crystal & symmetry & theory & result \\
\hline
Ra3BaO4 & Cmmm & PET-MAD-S 1.6+D3(BJ) (machine-learned potential) & G$_{VRH}$ 26.63 GPa; isotropic Young's modulus in the Voigt–Reuss–Hill (VRH) scheme 70.74 GPa; ν$_{H}$ 0.328; aggregate compressional wave velocity V$_{P}$ 3.587 km s⁻¹; v$_{t}$ (polycrystal) 1.813 km s⁻¹; Debye temperature from elastic constants 214.2 K \\
Zr$_{2}$Zn$_{2}$Sn & Cmmm & PET-OMat-S (machine-learned potential) & G$_{VRH}$ 38.81 GPa; isotropic Young's modulus in the Voigt–Reuss–Hill (VRH) scheme 102.8 GPa; ν$_{H}$ 0.324; aggregate compressional wave velocity V$_{P}$ 4.472 km s⁻¹; v$_{t}$ (polycrystal) 2.280 km s⁻¹; Debye temperature from elastic constants 284.0 K \\
AgCuAl$_{2}$Te$_{4}$ & I-42m & PET-OMAD-S (machine-learned potential) & G$_{VRH}$ 18.03 GPa; isotropic Young's modulus in the Voigt–Reuss–Hill (VRH) scheme 48.50 GPa; elastic tensor component C$_{11}$ 67.10 GPa; elastic tensor component C$_{12}$ 46.11 GPa; elastic tensor component C$_{13}$ 43.61 GPa; elastic tensor component C$_{33}$ 68.71 GPa \\
ZrTa2Ru6In3 & Cmmm & MACE-MPA-0 (machine-learned potential) & G$_{VRH}$ 90.40 GPa; isotropic Young's modulus in the Voigt–Reuss–Hill (VRH) scheme 233.7 GPa; maximum phonon frequency at Γ (simulation cell) 223.8 1/cm; mixing energy relative to TaRu$_{2}$In and ZrRu$_{2}$In in the P4/mmm structure -12.49 meV/atom; ν$_{H}$ 0.293; aggregate compressional wave velocity V$_{P}$ 5.144 km s⁻¹ \\